First-principles data

| Formula | Space group | Case | Theory | Remark | Weak-field ordinary Hall coefficient at 295 K [×10⁻¹⁰ m³/C] |
|---|---|---|---|---|---|
| scandium ruthenium germanide Sc<sub>4</sub>Ru<sub>7</sub>Ge<sub>6</sub> | Im-3m | structure optimized with r2SCAN | LAK + Boltzmann transport with a constant relaxation time | the same calculation in r2SCAN missed its lab check on Hall coefficients for a constant mean free path; the mean Hall coefficient's sign depends on the scattering that is assumed | -7.40 |